DFT results

According to rVV10, SnPbGe2S4 [Pm] has a volume per atom of 24.2 Å3/atom.
At the MACE-MPA-0+D3(BJ) (machine-learned potential) level, a 2D form of Sn3PbO4 [#25] (1-layer-thick film) shows an energy of cleavage of 0.57 J m-2.
At the DFT (PBEsol) level, a (0001) film of RuIr (about 9 Å thick ({0001} on the underlying hexagonal axes), with Co for the outermost Ir) shows an average distance from each atom to its closest neighbor of 2.489 angstrom, a z_max − z_min of the atomic positions of 5.940 angstrom and a d_NN between a substituted site and the rest of the film of 2.489 angstrom.
According to DFT (PBE), the (110) face of L21 GaMnCo2 (8.1-Å-thick slab) has an average distance from each atom to its closest neighbor of 2.436 angstrom, a film thickness measured between the outermost atomic centers of 6.351 angstrom and a minimum interatomic distance of 2.393 angstrom.
At the DFT (PBE) level, the (10-10) face of MoN [#194] (9.9-Å-thick slab) shows an average distance from each atom to its closest neighbor of 2.128 angstrom, a film thickness measured between the outermost atomic centers of 8.816 angstrom and a minimum interatomic distance of 2.096 angstrom.
At the DFT (LDA) level, the (100) face of orthorhombic NiSi [#62] (5.1-Å-thick slab) shows a work function of 5.09 eV. Experimentally, NiSi (Pnma) has a work function of 4.82 eV.
According to DFT (LDA), the (10-10) face of hexagonal BiNa3 [#194] (4.7-Å-thick slab) has an ionization potential of 2.94 eV.
According to DFT (LDA), the (100) face of MoTi [#65] (11.1-Å-thick slab) has a work function of 3.91 eV.
At the DFT (PBE) level, a neutral Si vacancy defect (site 2 of 2) in Ti3TaSi4 [#47] (32-atom host supercell) shows an avg. 1NN radial relaxation around the defect (+ outward, − inward) of -0.034 angstrom and a maximum host-atom displacement of 0.095 angstrom.
At the MACE-MPA-0 (machine-learned potential) level, the (110) face of thortveitite-type V2Mn2O7 (5.1-Å-thick slab) shows a surface energy σ of 0.47 J m-2.
At the MACE-MPA-0 (machine-learned potential) level, V2BiLuO8 [#82] shows a shear modulus (VRH average) of 52.29 GPa, a Hill-averaged Young's modulus of 139.5 GPa, an ω_max(Γ) of the simulation cell of 800.0 cm^-1, an alloy formation enthalpy from the I41/a parent compounds LuVO4 and BiVO4 of 9.815 meV atom⁻¹, a Poisson's ratio (Voigt–Reuss–Hill average) of 0.334 and a longitudinal wave speed c_L in a polycrystal of 5.543 km s⁻¹.
According to DFT (LDA), Hf4CN3 [#65] has a density of states within about 0.4 eV of the Fermi energy of 0.258 states/eV per atom.